Task: estimate the PET-OMat-S (machine-learned potential) result for TiAlSi in #153.
Answer: volume 15.4 Å^3/atom

Q: What does r2SCAN give for Be2STe in I-42d (+3.6% biaxial strain in the (001) plane) (remark: without LO-TO splitting)?
A: The highest optical phonon frequency at Γ is 557 cm⁻¹.

Task: estimate the PET-OMat-S (machine-learned potential) result for MnCo2Sn3 in Cmmm (-1% biaxial strain in the (100) plane).
Answer: frequency of the lowest Γ-point optical mode (negative values denote imaginary frequencies) 73.39 cm⁻¹

Task: estimate the SevenNet-l3i5 (machine-learned potential) result for CaMgPH in #166.
Answer: incompressibility 50 GPa

Task: estimate the r2SCAN result for AgAlSe2 in #156 (remark: without LO-TO splitting).
Answer: highest optical phonon frequency at Γ 362 cm⁻¹

Q: What does optB88-vdW give for ZnInAsSe in #160 (remark: without LO-TO splitting)?
A: The highest optical phonon frequency at Γ is 222 cm⁻¹.

Q: What does HSEsol give for chalcopyrite-type ZnSiP2?
A: The calculated bandgap is 1.88 eV.
In the lab, ZnSiP2 (I-42d) shows a band gap of 2.13 eV (77 K, pseudodirect or indirect, weak, E perpendicular to c, possibly defect-related, absorption).

Q: What does PET-OMat-S (machine-learned potential) give for Ni5GeSi in #123?
A: The frequency of the lowest Γ-point optical mode (negative values denote imaginary frequencies) is 134.7 cm⁻¹.